{"compound": "infinite-layer CaCuO2", "system": "Sn_{Cu}, 25% Sn", "method": "DFT (r2SCAN)", "mean density of states in a window of roughly ±0.4 eV centred on EF [states/eV per atom]": 0.212}
{"compound": "TiNbMoCo", "space_group": "#216", "system": "Cu_{Co}, 1 in 8", "method": "DFT (LDA)", "mean density of states in a window of roughly ±0.4 eV centred on EF [states/eV per atom]": 0.748, "maximum site-projected spin moment [Bohr magnetons]": 0.001}
{"compound": "Y4AuGaO", "space_group": "#11", "system": "neutral V_{Au}, 28-atom cell", "method": "DFT-PBEsol", "mean density of states in a window of roughly ±0.4 eV centred on EF [states/eV per atom]": 0.585}
{"compound": "SrAg6In4", "space_group": "#143", "system": "Ge_{In} (11-fold site), 1 in 12", "method": "DFT-PBEsol", "mean density of states in a window of roughly ±0.4 eV centred on EF [states/eV per atom]": 0.373}
{"compound": "ZrFeNi4", "space_group": "#216", "method": "WC", "mean density of states in a window of roughly ±0.4 eV centred on EF [states/eV per atom]": 1.150, "degree of spin polarisation around EF [%]": -57.71, "maximum site-projected spin moment [Bohr magnetons]": 2.726}
{"compound": "FeAl", "space_group": "Pm-3m", "system": "Cu substituting for Al, 1 in 16", "method": "EV93", "mean density of states in a window of roughly ±0.4 eV centred on EF [states/eV per atom]": 1.107, "degree of spin polarisation around EF [%]": -44.94, "maximum site-projected spin moment [Bohr magnetons]": 1.435}
{"compound": "Sc2N", "space_group": "R-3m", "system": "neutral N vacancy (site 1 of 2), 24-atom cell", "method": "DFT-PBEsol", "mean density of states in a window of roughly ±0.4 eV centred on EF [states/eV per atom]": 0.929}
{"compound": "Sc4ZnC2Bi", "space_group": "#187", "system": "W_{Sc} (site 2 of 2), 1 in 16", "method": "hybrid DFT (HSE06)", "mean density of states in a window of roughly ±0.4 eV centred on EF [states/eV per atom]": 0.412}
{"compound": "Ti7Al", "space_group": "#225", "system": "neutral Al_{Ti} (next to 2 Al and 10 Ti), 32-atom cell", "method": "TM", "mean density of states in a window of roughly ±0.4 eV centred on EF [states/eV per atom]": 1.414}
{"compound": "TiVMo2N4", "space_group": "#187", "system": "S_{N} (next to 3 Mo and 3 V), 1 in 16", "method": "hybrid DFT (HSE06)", "mean density of states in a window of roughly ±0.4 eV centred on EF [states/eV per atom]": 0.292}
{"compound": "Ge2Si5C", "space_group": "Amm2", "system": "neutral Si vacancy (site 3 of 4), 32-atom cell", "method": "DFT (r2SCAN)", "mean density of states in a window of roughly ±0.4 eV centred on EF [states/eV per atom]": 0.146}
{"compound": "Zr7TiCo2Ag6", "space_group": "#107", "method": "DFT-PBEsol", "mean density of states in a window of roughly ±0.4 eV centred on EF [states/eV per atom]": 1.020, "degree of spin polarisation around EF [%]": 1.21, "maximum site-projected spin moment [Bohr magnetons]": 0.632, "enthalpy of mixing ΔH_mix from the P4/mmm end members Ti4CoAg3 and Zr4CoAg3 [meV per atom]": -5.155}
{"compound": "Ag2SnBiTe4", "space_group": "P2/m", "system": "Sb substituting for Bi, 1 in 4", "method": "r²SCAN+SOC", "mean density of states in a window of roughly ±0.4 eV centred on EF [states/eV per atom]": 0.301}
{"compound": "Hf2CuAs4", "space_group": "#115", "system": "neutral As_{Cu}, 28-atom cell", "method": "rev-vdW-DF2", "mean density of states in a window of roughly ±0.4 eV centred on EF [states/eV per atom]": 0.341}
{"compound": "Ni8P", "space_group": "#139", "method": "DFT-PBEsol", "mean density of states in a window of roughly ±0.4 eV centred on EF [states/eV per atom]": 1.346, "degree of spin polarisation around EF [%]": -26.62, "maximum site-projected spin moment [Bohr magnetons]": 0.332}
{"compound": "Ba2Pd4SnSb3", "space_group": "#21", "system": "Pt_{Pd} (site 2 of 3), 1 in 12", "method": "BEEF-vdW", "mean density of states in a window of roughly ±0.4 eV centred on EF [states/eV per atom]": 0.527}
{"compound": "HfTi5V2N4", "space_group": "#6", "system": "neutral Vac_{Ti} (site 3 of 5), 36-atom cell", "method": "r²SCAN+SOC", "mean density of states in a window of roughly ±0.4 eV centred on EF [states/eV per atom]": 0.576}
{"compound": "MgScCu2", "space_group": "#225", "system": "Cd_{Mg}, 1 in 8", "method": "DFT (r2SCAN)", "mean density of states in a window of roughly ±0.4 eV centred on EF [states/eV per atom]": 0.586}
{"compound": "NiCu2Al", "space_group": "P4/mmm", "method": "DFT-PBEsol", "mean density of states in a window of roughly ±0.4 eV centred on EF [states/eV per atom]": 0.414, "arithmetic mean of the Voigt and Reuss shear moduli [GPa]": 66.35, "VRH Young's modulus [GPa]": 176.2, "elastic tensor component C11 [GPa]": 212.8, "elastic tensor component C12 [GPa]": 162.3, "elastic tensor component C13 [GPa]": 139.4}
{"compound": "Y2NiGa", "space_group": "#123", "method": "DFT (LDA)", "mean density of states in a window of roughly ±0.4 eV centred on EF [states/eV per atom]": 0.660}
{"compound": "TiW2Mn", "space_group": "#216", "system": "Fe_{Mn}, 1 in 8", "method": "DFT (r2SCAN)", "mean density of states in a window of roughly ±0.4 eV centred on EF [states/eV per atom]": 0.634}
{"compound": "Zr4RhCo", "space_group": "I422", "method": "DFT-PBEsol", "mean density of states in a window of roughly ±0.4 eV centred on EF [states/eV per atom]": 1.247}
{"compound": "La3Pt2NiZn3", "space_group": "P-62m", "method": "r²SCAN+rVV10+SOC", "mean density of states in a window of roughly ±0.4 eV centred on EF [states/eV per atom]": 0.629}
{"compound": "Pt3AgCu2Al2", "space_group": "#47", "method": "DFT (r2SCAN)", "mean density of states in a window of roughly ±0.4 eV centred on EF [states/eV per atom]": 0.242}